* B diffusion along the Σ11 (113)[1-10] symmetric tilt grain boundary in bcc Mo: PBEsol (remark: the same calculation in r2SCAN missed its lab check) energy of the substitutional B above the most stable state of B there 1.30 eV, energy of the interstitial B above the most stable state of B there 0.00 eV
* interphase-boundary diffusion of B along coincidence-matched Mo(110)/Ti-terminated TiN(111), matched at 14:13 surface cells, rotated by 0.8°, TiN strained by 0.2% and -2.7%: RPBE (remark: the same calculation in r2SCAN missed its lab check; an idealized interface) energy of the substitutional B above the most stable state of B there 1.38 eV, energy of the interstitial B above the most stable state of B there 0.00 eV